Compound & Symmetry & Theory & Result \\
\hline
Ag$_{2}$Mg$_{3}$F$_{8}$ & C2/m & HSE & electronic permittivity 2.11; refractive index 1.45; birefringence 0.014; reflectance below the gap 0.034; electronic polarisability 11.3 Å³ per formula unit \\
FeP$_{2}$TeO$_{8}$ & P-1 & HSE & electronic permittivity 2.97; refractive index 1.72; birefringence 0.130; reflectance below the gap 0.071; electronic polarisability 16.0 Å³ per formula unit \\
WTeSe & P-6m2 & HSE & electronic permittivity 12.9; refractive index 3.59; birefringence 1.340; reflectance below the gap 0.319; electronic polarisability 13.2 Å³ per formula unit \\
MoSBr & F-43m & r²SCAN & electronic permittivity 7.53; ionic permittivity 0.70; refractive index 2.74; birefringence 0.000; reflectance below the gap 0.217; electronic polarisability 10.3 Å³ per formula unit \\
thallium cobalt trichloride & P6$_{3}$/mmc & HSE & electronic permittivity 3.71; refractive index 1.93; birefringence 0.025; reflectance below the gap 0.100; electronic polarisability 14.0 Å³ per formula unit \\
orthorhombic La$_{2}$CoO$_{4}$ & - & r²SCAN+U and HSE06 & electronic permittivity 4.57; ionic permittivity 32.4; refractive index 2.14; birefringence 0.081; reflectance below the gap 0.131; electronic polarisability 12.6 Å³ per formula unit \\
mercurous perrhenate & P2$_{1}$/c & r²SCAN and r²SCAN+rVV10 & electronic permittivity 4.03; ionic permittivity 4.64; refractive index 2.01; birefringence 0.154; reflectance below the gap 0.112; electronic polarisability 11.8 Å³ per formula unit \\
Gd2Si4CN6 & P21/c & HSE & electronic permittivity 5.19; refractive index 2.28; birefringence 0.041; reflectance below the gap 0.152; electronic polarisability 21.4 Å³ per formula unit \\
Zr3O3N2 & Cmc21 & HSE & electronic permittivity 5.06; refractive index 2.25; birefringence 0.131; reflectance below the gap 0.148; electronic polarisability 15.8 Å³ per formula unit \\
MnP2O7 & P-1 & r²SCAN+U and HSE06 & electronic permittivity 3.64; ionic permittivity 4.45; refractive index 1.91; birefringence 0.166; reflectance below the gap 0.098; electronic polarisability 13.2 Å³ per formula unit \\
Mg$_{2}$InPN$_{4}$ & Pmn2$_{1}$ & HSE & electronic permittivity 4.51; refractive index 2.12; birefringence 0.160; reflectance below the gap 0.129; electronic polarisability 12.3 Å³ per formula unit \\
Rb₂ThF₆ (rubidium thorium fluoride) & No. 189 & r²SCAN & electronic permittivity 2.29; ionic permittivity 5.48; refractive index 1.51; birefringence 0.030; reflectance below the gap 0.042; electronic polarisability 11.2 Å³ per formula unit \\
Al$_{4}$(P$_{2}$S$_{6}$)$_{3}$ & C2 & r²SCAN and r²SCAN+rVV10 & electronic permittivity 5.70; ionic permittivity 3.28; refractive index 2.39; birefringence 0.508; reflectance below the gap 0.168; electronic polarisability 83.6 Å³ per formula unit \\
MnFe(BO3)2 & P-1 & HSE & electronic permittivity 4.42; refractive index 2.10; birefringence 0.212; reflectance below the gap 0.126; electronic polarisability 11.5 Å³ per formula unit \\
FeGe$_{4}$P$_{4}$ & P1 & r²SCAN & electronic permittivity 16.5; ionic permittivity 3.62; refractive index 4.06; birefringence 0.236; reflectance below the gap 0.366; electronic polarisability 31.2 Å³ per formula unit \\
NiScF6 & R-3 & r²SCAN+U and PBEsol+U & electronic permittivity 3.03; ionic permittivity 5.77; refractive index 1.74; birefringence 0.037; reflectance below the gap 0.073; electronic polarisability 10.0 Å³ per formula unit \\